Q: What does r2SCAN give for polar orthorhombic (Pca21) Hf0.5Zr0.5O2 with Ga on 12.5% of the cation sites and Nb on 12.5% of the cation sites (stress-free, one quasi-random Hf12Zr12Ga4Nb4O64 cell, uniform polarization reversal with the polar and spacer layers swapping roles) (remark: not checked against measurements; another path to the same state is lower)?
A: The polarization reversal barrier is 16.1 meV per formula unit.

Task: estimate the PBE0-D3(BJ) result for the gas-phase reaction ZnMe(NHtBu) → ZnMe(NH2) + Me2C=CH2 (remark: not checked against measurements).
Answer: one-step enthalpy of the transition state relative to the reactants at 298 K 257.6 kJ mol⁻¹ and molar entropy of activation for one step at 298 K and 1 bar -3 J/(mol K)

Q: What does BEEF-vdW on rev-vdW-DF2 geometries give for an ordered monolayer of the phosphonic acid C6H7O3P (R-PO(OH)2 → RPO3H* + ½ H2, R = phenyl) on bare Ru(0001) (3.97 molecules per nm², 2 per cell) (remark: not checked against measurements)?
A: The energy of reaction per attached molecule starting from the unfunctionalised substrate and the gas (negative if downhill) is -1.78 eV and the substrate workfunction (WF) before SAM deposition is 5.24 eV.

Task: estimate the r2SCAN+rVV10 result for the antipolar Pbca phase of Hf0.5Zr0.5O2 with Sc substituted on 6.25% of the cation sites and 1.56% of the O sites vacant for charge compensation (in-plane lattice fixed to the polar phase's (001) plane at -1% biaxial strain, most stable orientation of this phase, one Hf15Zr15Sc2O63 special quasirandom structure).
Answer: CN_eff(Sc) 6.3, average bond length of Sc 2.134 Å, CN_eff(Hf) 6.8, average bond length of Hf 2.126 Å, CN_eff(Zr) 6.7 and average bond length of Zr 2.138 Å

Task: estimate the PBEsol result for B at the Σ3 (112)[1-10] symmetric tilt grain boundary in fcc Rh (one solute atom per 0.71 nm²) (remark: the same calculation in r2SCAN missed its lab check).
Answer: solute trapping energy at the most stable trap site relative to an interstitial site in bulk Rh, negative if trapped -1.25 eV

Q: What does r2SCAN with HSE06 band edges give for Bi on Zn's site in Zn2SnO4 (space group P4122) (on the 4c site with 4 O neighbours at a mean 1.99 Å, with the pure elements as reservoirs) (remark: not checked against measurements)?
A: The defect formation energy E^f for a mid-gap Fermi level is 1.13 eV and the q minimizing the formation energy E_f(q) at EF = Eg/2 above the VBM is 1 e.

Q: What does transition-state theory on r2SCAN+rVV10 give for the reaction O-H* + MoCl5 → O-MoCl4* + HCl on Cu2O(100) with 5.6×10¹⁴ cm⁻² bridging OH (copper native oxide model) (10 Pa gas pressure, 1.43 nm² cell) (remark: this method missed its lab check on sticking probabilities; a lower path may exist)?
A: The decadic logarithm of the reverse reaction rate constant, k in s⁻¹, at 250 °C is 8.0 and the log10 of the reaction probability per surface collision at 250 °C is 0.0.

Task: estimate the r2SCAN result for a Ga atom (bonded to 4 O at 1.83 to 1.85 Å) in am-InGaZnO4 (pristine, quenched model 6) (remark: such values missed their lab check; a learned potential made the glass).
Answer: ⁷¹Ga QCC (C_Q) 12.6 MHz and η (EFG) 0.66

Task: estimate the PW6B95-D3(BJ)//ωB97X-D3(BJ) result for the gas-phase ligand exchange Ir(MeCp)(cod) + AlH3 → IrH(cod) + AlH2(MeCp) (cod: 1,5-cyclooctadiene) (remark: not checked against measurements).
Answer: enthalpy of reaction at 298 K 134.5 kJ mol⁻¹

Task: estimate the r2SCAN+rVV10 result for the reaction Hf* + 4 F* + 2 PMe3(g) → Hf vacancy + HfF4(PMe3)2(g) at a top Hf atom (originally bonded to 5 F and 1 O) on amorphous HfO2 with 6.7 F per nm² (1.19 nm² cell) (remark: not checked against measurements; one patch of a glass that a learned potential made; the surface is metastable, as it has a lower form).
Answer: energy change of the overall reaction per etched atom 2.54 eV

Task: estimate the HSE06 result for interstitial hydrogen paired with an oxygen-for-arsenic substitution in ZB GaAs (ground-state structure at each charge state q).
Answer: defect level E(+2/0) − Ev, hydrostatic strain with ΔV/V₀ = -1.5% 0.345 eV, defect level E(+2/0) − Ev, hydrostatic strain with ΔV/V₀ = +1.5% 0.501 eV, charge transition level ε(+2/0) relative to the VBM at +2% biaxial strain in the (001) plane, most favorable defect orientation 0.430 eV, thermodynamic transition level (+2/0) relative to the valence band maximum, uniaxial stress along [110] giving -1% strain, energetically preferred orientation 0.336 eV and thermodynamic transition level (+2/0) relative to the valence band maximum, uniaxial stress along [110] giving +1% strain, energetically preferred orientation 0.394 eV

Q: What does r2SCAN give for Ni2MgLa2 (space group P4/mbm, no. 127)?
A: The a-axis length is 7.637 Å and the lattice constant c is 3.891 Å.
Experiment gives Ni2MgLa2 (P4/mbm) a = 7.645 Å (Mo2FeB2 type).

Task: estimate the rev-vdW-DF2 result for the reaction Ru(cyclo[C(CHCH3)CHCHCHCH])(EtCp)* → Ru(EtCp)* + cyclo[C(CHCH3)CHCHCHCH]* on Al-terminated RuAl(100) (remark: this method puts whole depositions too far uphill; a bond is so stretched that an adsorbate may be little more than its pieces).
Answer: ΔE_rxn (species adsorbed separately) -1.21 eV

Task: estimate the PBEsol on r2SCAN+rVV10 geometries result for tetragonal (P4mm) BaTiO3(001) sandwiched between short-circuited Fe(001) electrodes (ferroelectric thickness 17 cation layers, TiO2 terminal planes, bcc iron contacts strained to match the film, ideally abrupt interfaces, one domain) (remark: the same calculation in r2SCAN+rVV10 missed its lab check; carriers spilled into the film in r2SCAN+rVV10, so barriers and fields reflect a pinned band edge, not the interface; includes any change in the interface's bonding).
Answer: ΔΦB for electrons (P away from electrode − P toward electrode) 0.28 eV

Task: estimate the DD-PBE0 on HSE06 geometries result for substitutional cobalt in diamond cubic Si (charge 0, spin 1/2, about C3v symmetry, nucleus: Si with 4 Si at 2.34 to 2.36 Å, 3.91 Å from the atom with the most spin, mean of 3 alike) (remark: not fully relaxed; may be spin-contaminated).
Answer: atomic spin population (Voronoi partitioning) 0.025 electrons

Q: What does DD-RSH-CAM give for Zn on As's site in monoclinic As2Se3 (space group P21/c) (on the 4e site with 3 Se neighbours at a mean 2.42 Å) (remark: this charge state isn't settled)?
A: The dNN(Zn–Se) at q = +3 is 2.50 Å, the off-center displacement of Zn (charge state +3) is 2.35 Å, the dNN(Zn–Se) at q = +1 is 2.39 Å, the off-center displacement of Zn (charge state +1) is 1.25 Å, the dNN(Zn–Se) at q = -1 is 2.44 Å and the off-center displacement of Zn (charge state -1) is 0.55 Å.

Q: What does LDA give for rutile TiO2 with 2 Al for Ti and 1 O vacancy in 8 formula units (lowest arrangement found, (110) film clamped to the lattice of MoO2, space group P1, the ideal rutile cell's axes a ≤ b, single domain at 0 K and fixed strain) (remark: the same calculation in r2SCAN+rVV10 missed its lab check; the cell is polar, so this may be a frozen ferroelectric's response; undoped rutile TiO2 comes out much too soft)?
A: The effective out-of-plane k value over ±1 MV/cm is 59.9, the P_ind normal to the film (E = 1 MV/cm, stiffer sense) is 4.32 μC/cm2 and the stored energy density U (E = 1 MV/cm, out of plane, stiffer polarity) is 2.04 J/cm³.

Q: What does r2SCAN with semicore states give for an O atom (bonded to 2 In and 1 Zn at 1.91 to 2.15 Å) in amorphous In-Zn oxide (In:Zn = 2:1) (defect-free, quenched sample 2) (remark: such values missed their lab check; a learned potential made the glass)?
A: The ¹⁷O quadrupole coupling C_Q (eQV_zz/h) is 4.63 MHz.

Q: What does ωB97M(2)//PBE0-D3(BJ) give for the gas-phase reaction Sb(OEt)3 + HF → SbF(OEt)2 + EtOH (remark: not checked against measurements)?
A: The reaction enthalpy at 298 K is -35.5 kJ mol⁻¹.

Task: estimate the ωB97M-V/SMD//B3LYP-D4 result for the first transition state in the aqueous cleavage of the Hf-O bond of Hf(OH)3-OZr(OH)3 (a cluster model of doped or mixed HfO2) by HF (3 further explicit waters, etchant at 1 mol/L, a path on which the metal first binds the new group; at this point: Hf-F forms).
Answer: Wiberg bond order between the central Hf and the leaving O 0.55, IAO atomic charge at the Hf centre 1.82 e, leaving O atom charge (IAO) -0.82 e and Wiberg bond index of the forming Hf–F bond 0.07

Q: What does CCSD(T)//PBE0-D3(BJ) give for the gas-phase reaction TiCl4(AsH3) → TiCl4 + AsH3 (remark: not checked against measurements)?
A: The bond dissociation enthalpy, ΔH_298 is 4.4 kJ mol⁻¹.

Q: What does rev-vdW-DF2 on r2SCAN+rVV10 geometries give for the reaction Si-C + NH3 → Si-NH2 + H-C of one molecule with one Si-C bond in organosilicate glass (SiCOH) with CH2 as a quarter of its bridges (modelled as Si32C16O48H32) (lowest found in a search over such bonds) (remark: the same calculation in r2SCAN+rVV10 missed its lab check on reaction energies; the glass is a bond-switching model)?
A: The E(product) − E(empty glass) − E(free molecule) is -0.58 eV.

Q: What does DD-PBE0 on HSE06 geometries give for a vacancy on the indium sublattice in zinc blende InP (space group F-43m, no. 216) (charge -2, spin 1/2, about C3v symmetry, nucleus: In with 4 P at 2.56 Å, 4.79 Å from the atom with the most spin, mean of 3 alike)?
A: The atomic spin population (Voronoi partitioning) is -0.001 electrons.

Q: What does B2GP-PLYP-D3(BJ)//ωB97X-D3(BJ) give for the gas-phase dissociation AsCl2Br → AsClBr + Cl (remark: not checked against measurements)?
A: The BDE at 0 K is 3.08 eV.